Simulation summary

Task: estimate the PBEsol+DMFT result for Cr3Si in Pm-3n.
Answer: theoretical band gap 0.00 eV
Experiment gives it a band gap of 0 eV (A15, metallic, no gap).

Q: What does HISS+SOC give for Ga₂Au₄Y₃ in #12?
A: The theoretical band gap is 0.00 eV.

Task: estimate the r2SCAN result for InCu (100) in #87 (d_slab = 4.7 Å).
Answer: theoretical band gap 0.00 eV

Task: estimate the HSE06 result for the (100) surface of Zn2AlNO2 in Cmc21 (9.5 Å film).
Answer: theoretical band gap 3.46 eV